Simulation summary

triclinic C<sub>18</sub>H<sub>26</sub>F<sub>12</sub>HgN<sub>2</sub>P<sub>2</sub>S<sub>2</sub> (P-1)
functional: r²SCAN + spin-orbit coupling
valence spin splitting: 0.00 meV
valence spin splitting coefficient α: 0.00 eV Å
conduction spin splitting: 0.00 meV
conduction spin splitting coefficient α: 0.00 eV Å

orthorhombic TlBr<sub>2</sub> (Pnna)
functional: r²SCAN + spin-orbit coupling
valence spin splitting: 0.00 meV
valence spin splitting coefficient α: 0.00 eV Å
conduction spin splitting: 0.00 meV
conduction spin splitting coefficient α: 0.00 eV Å

C10H9F3N2O (P21)
functional: r²SCAN + spin-orbit coupling
valence spin splitting: 0.00 meV
conduction spin splitting: 0.00 meV

hexagonal CuK<sub>3</sub>Cs<sub>2</sub>As<sub>2</sub> (P6<sub>3</sub>/mmc)
functional: r²SCAN + spin-orbit coupling
valence spin splitting: 0.00 meV
valence spin splitting coefficient α: 0.00 eV Å
conduction spin splitting: 0.00 meV
conduction spin splitting coefficient α: 0.00 eV Å

orthorhombic Al<sub>4</sub>BaO<sub>7</sub> (Pnma)
functional: r²SCAN + spin-orbit coupling
valence spin splitting: 0.00 meV
valence spin splitting coefficient α: 0.00 eV Å
conduction spin splitting: 0.00 meV
conduction spin splitting coefficient α: 0.00 eV Å

rhombohedral K<sub>2</sub>As (R-3m)
functional: r²SCAN + spin-orbit coupling
valence spin splitting: 0.00 meV
valence spin splitting coefficient α: 0.00 eV Å
conduction spin splitting: 0.00 meV
conduction spin splitting coefficient α: 0.00 eV Å

monoclinic C<sub>8</sub>H<sub>8</sub>Cl<sub>2</sub>N<sub>2</sub> (P2<sub>1</sub>/c)
functional: r²SCAN + spin-orbit coupling
valence spin splitting: 0.00 meV
valence spin splitting coefficient α: 0.00 eV Å
conduction spin splitting: 0.00 meV
conduction spin splitting coefficient α: 0.00 eV Å

monoclinic AuAgBr<sub>2</sub>Cl<sub>2</sub> (C2/c)
functional: r²SCAN + spin-orbit coupling
valence spin splitting: 0.00 meV
valence spin splitting coefficient α: 0.00 eV Å
conduction spin splitting: 0.00 meV
conduction spin splitting coefficient α: 0.00 eV Å

monoclinic ordered Hg<sub>0.5</sub>Cd<sub>0.5</sub>O (C2/m)
functional: r²SCAN + spin-orbit coupling
valence spin splitting: 0.00 meV
valence spin splitting coefficient α: 0.00 eV Å
conduction spin splitting: 0.00 meV
conduction spin splitting coefficient α: 0.00 eV Å

monoclinic AlYBa<sub>2</sub>O<sub>5</sub> (P2<sub>1</sub>/c)
functional: r²SCAN + spin-orbit coupling
valence spin splitting: 0.00 meV
valence spin splitting coefficient α: 0.00 eV Å
conduction spin splitting: 0.00 meV
conduction spin splitting coefficient α: 0.00 eV Å

monoclinic SrBaSiS<sub>4</sub> (P2<sub>1</sub>/m)
functional: r²SCAN + spin-orbit coupling
valence spin splitting: 0.00 meV
valence spin splitting coefficient α: 0.00 eV Å
conduction spin splitting: 0.00 meV
conduction spin splitting coefficient α: 0.00 eV Å

triclinic B<sub>2</sub>H<sub>6</sub>Br<sub>2</sub> (P-1)
functional: r²SCAN + spin-orbit coupling
valence spin splitting: 0.00 meV
valence spin splitting coefficient α: 0.00 eV Å
conduction spin splitting: 0.00 meV
conduction spin splitting coefficient α: 0.00 eV Å